Calculated properties

Compound, Symmetry, Method, Calculated onset–gap separation (E_onset − E_gap) [eV], Direct absorption onset at α = 10 μm⁻¹ [eV], α at 589 nm (direct transitions only) [per μm], Ideal solar cell efficiency for a 0.5 μm thick absorber with direct absorption only [%]
RuAgNaCl6, #163, r²SCAN shifted to the HSE06 gap, 0.04, 1.83, 2.8, 31.1
Pu2BiBa3O9, #164, r²SCAN shifted to the HSE06 gap, 0.42, 2.96, 0.00, 11.1
CuK2Br2Cl2, #69, r²SCAN+rVV10 shifted to the HSE06 gap, 0.18, 2.57, 0.00, 6.8
Sc2Te3, #163, r²SCAN+rVV10 shifted to the HSE06 gap, 0.23, 1.74, 26, 23.7
UCuRbSe3, #63, r²SCAN+rVV10 shifted to the HSE06 gap, 0.25, 2.44, 0.00, 14.1
CaGeS2, #26, r²SCAN shifted to the HSE06 gap, 0.06, 1.78, 13, 29.8
Ba2LaInTe4, P2/m, r²SCAN+rVV10 shifted to the HSE06 gap, 1.20, 2.57, 7.6, 4.4
SnAg2BaSe4, #23, r²SCAN+rVV10 shifted to the HSE06 gap, 1.19, 2.69, 1.2, 9.9
K2PbTh2Te6, C2/m, r²SCAN+rVV10 shifted to the HSE06 gap, 0.28, 2.86, 0.00, 8.1
Ba3Zr2S7, Cmmm, r²SCAN+rVV10 shifted to the HSE06 gap, 0.93, 2.37, 1.5, 15.6
FeCe2BaS5, #140, r²SCAN shifted to the HSE06 gap, 0.29, 2.30, 0.00, 14.3
NaLi2RuH5, Immm, r²SCAN shifted to the HSE06 gap, 0.68, 5.96, 0.00, 2.3
Ra3TcO6, C2/m, r²SCAN shifted to the HSE06 gap, 0.02, 1.35, 1.8, 26.3
ZrSc2Cs2Te6, #12, r²SCAN shifted to the HSE06 gap+SOC, 0.52, 1.77, 22, 15.1
Cu3RbS2, #12, r²SCAN shifted to the HSE06 gap, 0.13, 2.84, 2.7, 25.8
U3CdRb2S8, #160, r²SCAN+rVV10 shifted to the HSE06 gap, 0.07, 2.33, 0.00, 17.7